Simulation summary

optB88-vdW//r²SCAN+rVV10 run on W (110), bare, reaction [C6H6N]* + MoCp2H2 → H* + [C6H6N]MoH(C5H5)2* (MoCp2H2 = bis(cyclopentadienyl)dihydridomolybdenum) at a full inhibitor layer of aniline (bound by aniline → C6H6N* + ½ H2; 2.7 per nm²), cell footprint 1.48 nm² (remark: not checked against measurements; from a constrained structure, not a true saddle; the true top may be higher) finished: transition-state energy (relative to the separated reactants) = 0.73 eV, activation barrier (from the adsorbed state) = 1.73 eV
r²SCAN+rVV10 run on TiN(111), with a full layer of O in the places of the next N, and H on one O in three, carrying the product of O-H* + Ru(EtCp)2 → O-Ru(EtCp)* + EtCpH, reaction Ru(EtCp)* + H2 → RuH* + EtCpH, cell footprint 0.93 nm² (remark: not checked against measurements; a lower path may exist; a structure isn't fully relaxed; its electronic state is in doubt; the precursor's own reaction is doubtful) finished: transition-state energy (relative to the separated reactants) = 1.10 eV
r²SCAN+rVV10 run on bare Cu(111), reaction SiH3(NSi2H6) → SiH3* + NSi2H6* at a full inhibitor layer of butanethiol (bound by BuSH → C4H9S* + ½ H2; 6.1 per nm²), 1.48 nm² cell (remark: not checked against measurements; an inhibitor lifts off the surface, over an unknown barrier; from a constrained structure, not a true saddle; includes a rearrangement of the surface; the inhibitors move aside, over an unknown barrier) finished: transition-state energy (relative to the separated reactants) = 3.26 eV, activation barrier (from the adsorbed state) = 3.54 eV, shift of the transition-state energy by the inhibitor (inhibited less uninhibited surface, each at its best site) = 3.76 eV
rev-vdW-DF2//r²SCAN+rVV10 run on amorphous HfO2 film surface with an areal OH density of 6.7/nm², reaction [C6H4N3]* + HfCp(NMe2)3 → NMe2* + [C6H4N3]Hf(C5H5)(NMe2)2* (HfCp(NMe2)3 = (cyclopentadienyl)tris(dimethylamido)hafnium) at a full inhibitor layer of benzotriazole (bound by benzotriazole + OH* → C6H4N3* + H2O; 4.2 per nm²), cell footprint 1.19 nm² (remark: not checked against measurements; a higher saddle may lie on the way; from a constrained structure, not a true saddle; one patch of a glass that a learned potential made) finished: transition-state energy (relative to the separated reactants) = 2.13 eV, activation barrier (from the adsorbed state) = 2.96 eV
ωB97M-V//r²SCAN+rVV10 run on SiOCH model surface of methylated a-SiO2 (2.8 Si-CH3/nm², 1.4 OH/nm²), reaction O-[C3H9Si]* + TiI4 → O-TiI3* + [C3H9Si]I at a full inhibitor layer of (dimethylamino)trimethylsilane (bound by SiMe3(NMe2) + H* → SiC3H9* + C2H7N; 0.7 per nm²), cell footprint 1.45 nm² (remark: not checked against measurements; one patch of a glass that a learned potential made; the slab may have a lower form) finished: transition-state energy (relative to the separated reactants) = 1.34 eV, activation barrier (from the adsorbed state) = 2.06 eV, reaction energy (from the separated reactants to the adsorbed products) = -0.68 eV, reaction energy (from the separated reactants to the separated products) = -0.17 eV
optB88-vdW//r²SCAN+rVV10 run on Ru (0001), bare, reaction Ru(EtCp)2 → C14H17Ru* + H* (by C-H scission; Ru(EtCp)2 = bis(ethylcyclopentadienyl)ruthenium) at a full inhibitor layer of (dimethylamino)dimethyl(3,3,3-trifluoropropyl)silane (bound by SiMe2(C2H4CF3)(NMe2) → SiC7H15NF3* + ½ H2; 1.9 per nm²), less one molecule per cell,, cell footprint 1.57 nm² (remark: not checked against measurements; an unconfirmed saddle) finished: transition-state energy (relative to the separated reactants) = -0.89 eV, activation barrier (from the adsorbed state) = 0.69 eV, shift of the transition-state energy by the inhibitor (inhibited less uninhibited surface, each at its best site) = 0.79 eV